Computed values

non-crystalline InGaZnO4 formed by cooling at 3 kelvin per picosecond, Ga atom (with a share of the trapped electrons; neighbours O at 1.88, 1.90 and 1.91 Å; nearest metal In at 2.66 Å; 3.06 Å from the defect) at interstitial H (charge -1; as a hydroxyl; nearest metals Ga at 2.4 Å, Zn at 2.5 Å, Zn at 2.9 Å, Zn at 2.9 Å and Ga at 3.1 Å) / DFT (r2SCAN) (remark: not checked against measurements; a learned potential made the glass; metals trap two of the electrons, and in HSE06 such forms are almost never as stable as charge +1; without the cell's charged background, about 0.2 eV higher per unit of positive charge; with the core hole its sign may differ) / initial-state Ga 1s core-level shift (CLS) from the mean Ga binding energy in the defect-free film: 0.06 eV / initial-state ΔBE(Ga 1s) vs. the same atom without the defect: 0.29 eV